DFT results

| Formula | Space group | Case | Functional | Remark | γ_surf [J/m^2] |
|---|---|---|---|---|---|
| WNi3Zn2 | P4/mmm, no. 123 | (101) surface, d_slab = 12.9 Å | PBEsol | - | 2.48 |
| InAl3N2P2 | P3m1, no. 156 | (11-20) surface, d_slab = 5.3 Å | r2SCAN | - | 0.51 |
| anti-CdCl2-type diyttrium carbide | - | (11-20) surface, d_slab = 7.1 Å | SG4 | doubtful: it includes the strain energy of another functional's geometry | 1.37 |
| SrMg2Rh | R3m, no. 160 | (11-20) surface, d_slab = 4.6 Å | PBEsol | - | 0.65 |
| BaPdSbO6 | P312, no. 149 | (11-20) surface, d_slab = 7.9 Å | PBEsol | - | 1.09 |
| SrHfB2C2 | P-3m1, no. 164 | (11-20) surface, d_slab = 5.9 Å | PET-MAD-S 1.6 (machine-learned potential) | - | 1.10 |
| scheelite-type CaMoO4 | I41/a | (001) surface, 5.7 Å film | rev-vdW-DF2 | doubtful: it includes the strain energy of another functional's geometry | 0.58 |
| Sr3Ir2Ga4 | C2/m | (010) surface, 8.9 Å film | HSE06 | doubtful: it includes the strain energy of another functional's geometry | 0.89 |
| RbFeMo2O8 (rubidium iron molybdate) | P-3, no. 147 | (10-10) surface, d_slab = 14.8 Å | r2SCAN | not the ground state; doubtful: it includes the strain energy of another functional's geometry | 1.75 |
| La2ZnPtO6 | P21/c | (010) surface, 11.4 Å film | vdW-DF | doubtful: it includes the strain energy of another functional's geometry | 1.40 |
| C49 hafnium digermanide | - | (110) surface, d_slab = 3.7 Å | MACE-MPA-0 (machine-learned potential) | - | 1.50 |
| Ag3Zn4Al4 | P-1, no. 2 | (100) surface, d_slab = 9.4 Å | r2SCAN+SOC | doubtful: it includes the strain energy of another functional's geometry | 1.05 |